Calculated properties

Compound, Symmetry, Method, Remark, Result
HgCd3O4, I-42m, r2SCAN, -, volume 17 Å³/atom
orthorhombic FrRbS, #62, HSE06, -, calculated least direct gap 2.82 eV; calculated band gap with spin-orbit coupling 2.80 eV
(110)-oriented tetragonal Cd3TeSe2 surface, #119, r2SCAN+rVV10, -, surface energy 0.5 J/m2
trigonal LaCu2AlS4, #152, r2SCAN+rVV10, -, shear modulus 35 GPa; Young's modulus 92 GPa
rhombohedral Sc2Zr10Ga4C7Br, #166, r2SCAN, -, bulk modulus 136 GPa
HfTa2Co2CuInSn2, P3m1, r2SCAN, -, density 11.04 g/cm³; cohesive energy 5.17 eV/atom
orthorhombic Ca2Sc2O5, #55, "derived from the study of a defect (r2SCAN, against HSE06's band edges), and from the study of self-trapping (r2SCAN, with the carrier's self-interaction removed)", -, cost of replacing a hole by a proton -1.29 eV
tetragonal Ti2SnO6, #136, HSE06, -, calculated least direct gap 3.32 eV; calculated band gap with spin-orbit coupling 3.32 eV; density 5.27 g/cm³; energy above competing phases 50 meV/atom
(410)-oriented orthorhombic LuMgAlO4 surface, #62, r2SCAN, -, surface energy 1.7 J/m2
Ca2ZnGeO5, Pnma, r2SCAN, -, density 4.61 g/cm³; energy above competing phases 128 meV/atom; cohesive energy 5.05 eV/atom
triclinic V7SiO20, #2, r2SCAN+U, the magnetic order is undecided, net magnetic moment 0.0 μB/atom
trigonal Zr4Co2As5, #164, r2SCAN, -, share of the equilibrium shape on its main form of face 68 %; elongation of the equilibrium shape 1